Crystal & Symmetry & Theory & Remark & Result \\
\hline
trigonal La$_{2}$O$_{3}$ (01-11)/tetragonal Th$_{2}$N$_{2}$Te (101) & - & r2SCAN+rVV10 & - & work of separation 1.40 J m-2; smallest cross-interface atomic separation 2.36 Å; interface dipole barrier -0.00718 eV \\
HoB$_{3}$ & Pmc2$_{1}$ & r2SCAN & 4f moments left out & net magnetic moment μ 0.00 μB/atom \\
P-3m1 MgI2(0001) on F-43m GaAs(111)A, fit 2 & - & r2SCAN+rVV10 & - & work of separation 0.287 J m-2; smallest cross-interface atomic separation 3.43 Å; interface dipole barrier -0.542 eV \\
cubic CaF$_{2}$ (111)/tetragonal Bi$_{2}$O$_{2}$Se (112), coincidence cell 2 & - & r2SCAN+rVV10 & - & work of separation 0.377 J m-2; smallest cross-interface atomic separation 2.50 Å; interface dipole barrier -0.0989 eV \\
cubic KBr (100)/rhombohedral RbLaSe$_{2}$ (10-14) stack & - & r2SCAN+rVV10 with HSE06 band edges & - & VBM of KBr relative to RbLaSe$_{2}$ -1.82 eV; CBM of KBr relative to RbLaSe$_{2}$ 0.825 eV \\
Li2TaIr4Al & P4/mmm & r2SCAN & - & net magnetic moment μ 0.00 μB/atom \\
Fe(110) on Mg2SiO4(100) (olivine structure) & - & r2SCAN+rVV10 & - & interlayer distance at the interface 2.13 Å \\
Al$_{0.5625}$Ga$_{0.4375}$As$_{0.5}$Sb$_{0.5}$–InP heterointerface on a (001) InP substrate & - & HSE06+SOC & - & CBM of InP relative to Al$_{0.5625}$Ga$_{0.4375}$As$_{0.5}$Sb$_{0.5}$ -0.746 eV; VBM of Al$_{0.5625}$Ga$_{0.4375}$As$_{0.5}$Sb$_{0.5}$ relative to InP 0.602 eV; theoretical energy gap of Al$_{0.5625}$Ga$_{0.4375}$As$_{0.5}$Sb$_{0.5}$ 1.53 eV; theoretical energy gap of InP 1.38 eV \\
Y$_{3}$Au gate electrode on ZrO$_{2}$ & - & r2SCAN & a learned potential made the glass & separated-electrode WF 3.13 eV \\
I4/mmm PbF4(001) on F-43m SiC(100) & - & r2SCAN+rVV10 & - & smallest cross-interface atomic separation 1.61 Å \\
cubic TiN (100)/cubic SrTiO$_{3}$ (100) & - & r2SCAN+rVV10 & this method failed a lab check: work of separation & work of separation 1.57 J m-2 \\
orthorhombic ScSi (010)/cubic Co$_{2}$MnSi (110), coincidence cell 2 & - & r2SCAN+rVV10 & - & work of separation 2.56 J m-2; smallest cross-interface atomic separation 2.43 Å; V$_{CPD}$ -2.12 eV \\